When a Si atom (bonded to 1 H at 1.47 Å and 3 O at 1.63 to 1.65 Å; 1.6 Å from the defect's centre; 2.6 Å into the amorphous SiO2 from the interface) at an O dangling bond (backed by one Si) (charge 0; spin moment 1 μB; 4.2 Å into the amorphous SiO2 from the interface) in a stack of SiO2 on Si(111) is calculated with PBEsol ΔSCF on HSE06 geometries (remark: atoms' shifts narrowly missed their lab check; one small model of the interface; atoms move off their sites; the defect has rebonded away from its first site; the frozen core made Si's shifts 12% too large in test molecules), the Si 2p binding-energy shift excluding final-state screening, vs. the same atom with no defect is 0.48 eV and the Si 2p ΔBE, final-state part (with defect minus without, same atom) is 0.80 eV.